Within WC, TiCoGe in P63mc (remark: doubtful: it includes the strain energy of another functional's geometry) is found to have an E − E(P-62m) of 32.39 meV atom⁻¹.

Within rSCAN, KS in P63/mmc, hexagonal (started as NiAs type) (remark: doubtful: it includes the strain energy of another functional's geometry) is found to have an E − E(P-62m) of 616.3 meV atom⁻¹.